Computed values

crystal	system	theory	remark	result
CH$_3$C* → CH$_3$* + C* on Si-terminated TiSi$_2$(111) in the C54 structure	-	optB88-vdW//rev-vdW-DF2	the same calculation in rev-vdW-DF2 missed its lab check	activation barrier relative to the adsorbed reactant 1.22 eV
the reaction CH2* → CH* + H* on Ni(111)	-	rev-vdW-DF2	this method missed its lab check	activation barrier relative to the adsorbed reactant 0.29 eV
the reaction cyclo[CH2CHCHCHCHCHCHCH]* → cyclo[CHCHCHCHCHCHCHCH]* + H* on Cu(111)	-	rev-vdW-DF2	this method missed its lab check	activation barrier relative to the adsorbed reactant 0.86 eV
RuH$_2$* → RuH* + H* step on ruthenium/silicon-terminated CsCl-type RuSi(110)	-	r²SCAN+rVV10//rev-vdW-DF2	the same calculation in rev-vdW-DF2 missed its lab check	activation barrier relative to the adsorbed reactant 0.55 eV
CH$_3$N* → CH$_3$* + N* on Ru(10$\bar{1}$5)	-	r²SCAN+rVV10//rev-vdW-DF2	the same calculation in rev-vdW-DF2 missed its lab check	activation barrier relative to the adsorbed reactant 1.36 eV
NH$_3$(ads) → NH$_2$(ads) + H(ads) on Mo(110) at a CH$_2$CHCH$_2$ precoverage of 1.8 nm⁻²	1.12 nm² cell	optB88-vdW//rev-vdW-DF2	the same calculation in rev-vdW-DF2 missed its lab check on clean surfaces' barriers	activation barrier relative to the adsorbed reactant 0.73 eV; reverse reaction barrier with respect to separately adsorbed products 1.71 eV; ΔE$_a$,app (covered − clean), with gas-phase reference states 0.05 eV
the reaction AlH3(N(CH3)3)* → AlH2(N(CH3)3)* + H* on Al-terminated θ-CuAl2(001) precovered with 1.1 dmap per nm²	1.83 nm² cell, dmap: 1-dimethylamino-2-propoxide	optB88-vdW//rev-vdW-DF2	the same calculation in rev-vdW-DF2 missed its lab check on clean surfaces' barriers; the surface itself rearranges	activation barrier relative to the adsorbed reactant 0.49 eV; E$_{TS}$ − E(gas-phase reactant) -1.14 eV
reaction Rh(acac)(CO)2* → Rh(CH3C(O)CHC(CH2)O)(CO)2* + H* on Rh(111) precovered with 10.2 Si per nm²	1.57 nm² cell, acac: acetylacetonate	optB88-vdW//rev-vdW-DF2	the same calculation in rev-vdW-DF2 missed its lab check on clean surfaces' barriers	activation barrier relative to the adsorbed reactant 1.07 eV; E$_{TS}$ − E(gas-phase reactant) -1.96 eV